{"formula": "Al3NiRh2", "sg": "P4/mmm, No. 123", "case": "neutral point defect V_Al (8-fold site), 24-atom supercell, elemental reference states", "xc": "r2SCAN+rVV10", "formation energy [eV]": 2.78}